compound; space group; case; functional; result
NiScSrAs₂; #119; -; PBEsol; "density of states within about 0.2 eV of the Fermi level 0.655 states/eV per atom; shear modulus (Hill average) 25.57 GPa; Young's modulus (Hill average) 67.38 GPa; elastic constant C11 108.7 GPa; elastic constant C12 51.11 GPa; elastic constant C13 47.47 GPa"
YCuPdIn; F-43m; on the lattice of YPtPdIn; BEEF-vdW; "density of states within about 0.2 eV of the Fermi level 0.626 states/eV per atom; mean Fermi velocity 5.475 10⁵ m/s"
beta-Nb₂N; #162; -; PBEsol; density of states within about 0.2 eV of the Fermi level 0.390 states/eV per atom
RhV; #10; -; HSE06; "density of states within about 0.2 eV of the Fermi level 0.435 states/eV per atom; shear modulus (Hill average) 103.8 GPa; Young's modulus (Hill average) 274.9 GPa; Poisson's ratio (Hill average) 0.325; longitudinal speed of sound in a polycrystal 6.432 km/s; transverse speed of sound in a polycrystal 3.276 km/s"